Computed values

Ta5NbC6 (space group P-62m) / DFT (LDA) (remark: doubtful: it includes the strain energy of another functional's geometry) / energy relative to the composition-weighted average of TaC and NbC in their P-62m forms: -12.19 meV/atom